Pd₂HfSi₂ (I4/mmm, no. 139), (1 0 0) slab, 7.8 Å film by sX-LDA -> calculated energy band gap 0.00 eV
Cd2ZnS3 (Cm) by HSE12 -> calculated energy band gap 2.74 eV
WTiO₅ (Cm, no. 8), (0 1 0) slab, 9.4 Å film by HSE06 -> calculated energy band gap 2.63 eV
Cu₃Ir (R3̄m, no. 166) by HSE06 -> calculated energy band gap 0.00 eV
Mn₄NbZr (P3̄m1, no. 164) by HISS -> calculated energy band gap 0.00 eV
γ-CuTi-type AgTi by HSE06 -> calculated energy band gap 0.00 eV
GaNiPt₄ (Cmmm, no. 65) by PBEsol+SOC -> calculated energy band gap 0.00 eV
PbYb (P4/mmm, no. 123), (1 0 1) slab, 13.8 Å film by HSE06 -> calculated energy band gap 0.00 eV
Ti3MoAl2 (P-3m1), (10-10) surface, 15.4 Å film by PBEsol -> calculated energy band gap 0.00 eV
Ru₂WTa₃ (P4/mmm, no. 123) by HISS -> calculated energy band gap 0.00 eV
SnHgTl₂Te₄ (I4̄2m, no. 121) by HSE06 -> calculated energy band gap 0.76 eV
MnZrHfSi₂ (C2/m, no. 12) by HSE06 -> calculated energy band gap 0.00 eV
CrTi₅N₆ (C2/m, no. 12) by HSE06 (remark: not the ground state) -> calculated energy band gap 0.00 eV
Ag5Cu2 (R-3m), (11-20) surface, 7.0 Å film by r²SCAN -> calculated energy band gap 0.00 eV
LaAcS₄ (Cm, no. 8), (0 1 0) slab, 5.2 Å film by r²SCAN -> calculated energy band gap 2.77 eV
Pt₂MnSe₆ (C2/m, no. 12), ultrathin sheet, 2 layers by HSEsol -> calculated energy band gap 0.46 eV